First-principles data

Experimentally, BP (F-43m) has a formation enthalpy of -115.5 kJ/mol, or -0.5985 eV/atom (cubic, 298 K). With PBEsol, we obtain for zinc blende BP in F-43m, No. 216 a heat of formation of -0.44 eV atom⁻¹.
Experiment gives CaGeO3 (triclinic, P-1) a formation enthalpy of -1285.3 kJ/mol (298 K). Calculations on CaGeO3 perovskite in Pnma, No. 62 with r2SCAN+D3 yield a heat of formation of -2.54 eV atom⁻¹.
With MS2, we obtain for anti-CdCl2-type Y2C a heat of formation of -0.35 eV atom⁻¹.
In experiments on FeF2 (P42/mnm), the formation enthalpy is -705.8 kJ/mol, or -2.438 eV/atom (rutile type, 298 K). With HSEsol, we obtain for rutile-type FeF2 a heat of formation of -2.56 eV atom⁻¹.